First-principles data

Crystal & Space group & Case & Method & Remark & Work function [eV] & observed \\
\hline
IrCuZnGa & I-4m2 & (100) surface, 5.7 Å film & DFT-PBEsol & - & 4.67 & - \\
CaO2Y2 & I4/mmm, no. 139 & (100) surface, t_film = 3.9 Å & DFT-r2SCAN & - & 2.79 & - \\
Sr2Au3Al6 & P-62m & (10-10) surface, 6.9 Å film & vdW-DF2 & - & 2.98 & - \\
Pd2Al & Pnma & (001) surface, 15.6 Å film & DFT (LDA) & - & 4.79 & - \\
Cu6MgZn6 & P6/mmm, no. 191 & (10-11) surface, t_film = 7.6 Å & DFT-PBEsol & - & 4.48 & - \\
Al2LuNi & Cmcm, no. 63 & (110) surface, t_film = 11.1 Å & DFT-HSE06 & - & 4.53 & - \\
C40 Si2V & - & (11-20) surface, t_film = 5.3 Å & r2SCAN+D3(BJ) & - & 4.36 & Si2V (P6222): work function = 3.2 eV (298 K) \\
TiMoSeTe3 & C2/m & sheet, 1 layer & rVV10 & doubtful & 5.15 & - \\
Ca5Pd2 & C2/c, no. 15 & (001) surface, t_film = 11.3 Å & DFT (LDA) & - & 3.14 & - \\
CsCl-type RuV & - & (110) surface, t_film = 16.8 Å & SOGGA & - & 4.65 & - \\
OSc3Sn & P4/mbm, no. 127 & (101) surface, t_film = 12.7 Å & DFT-HSE06 & - & 2.93 & - \\
Pd3Te2 & Ibam, no. 72 & (010) surface, t_film = 16.4 Å & HSE12 & - & 4.81 & - \\
In4MnRh5 & P4/mmm, no. 123 & (101) surface, t_film = 12.4 Å & DFT-PBEsol & - & 4.00 & - \\
Cu4P2Sc & R-3m, no. 166 & (11-20) surface, t_film = 3.9 Å & DFT-HSE06 & - & 4.32 & - \\
Cu2HfIn & Fm-3m, no. 225 & (110) surface, t_film = 4.5 Å & WC & - & 4.04 & - \\
Fe6V7 & R-3m, no. 166 & (10-11) surface, t_film = 8.0 Å & DFT-r2SCAN & doubtful & 3.96 & - \\
Pt7V & I4/mmm, no. 139 & (100) surface, t_film = 5.8 Å & DFT-PBEsol & - & 5.52 & - \\
CuPdSc & Cmcm, no. 63 & (100) surface, t_film = 6.4 Å & DFT-PBEsol & - & 4.18 & - \\
Ni2Sn3 & - & (0001) film, about 11 Å thick, with Au for the outermost Ni & DFT (LDA) & - & 4.59 & - \\
MnP-type TeZr & - & (110) surface, t_film = 5.0 Å & r2SCAN+D3(BJ)-ATM+SOC & - & 3.92 & - \\
NiRh4Zn & C2/m, no. 12 & (010) surface, t_film = 3.9 Å & DFT-PBEsol & - & 4.50 & - \\
Al8FeRh2 & - & slab cut parallel to the (001) plane, approximately 11 Å thick, indexed in the unit cell of the ordered structure & HISS & not the ground state; doubtful & 4.61 & - \\
AgBaCrTe3 & P2_1/m, no. 11 & (001) surface, t_film = 9.5 Å & WC & - & 5.03 & - \\
MgHfCuZn & F-43m & (110) surface, 9.0 Å film & mBEEF & - & 4.30 & - \\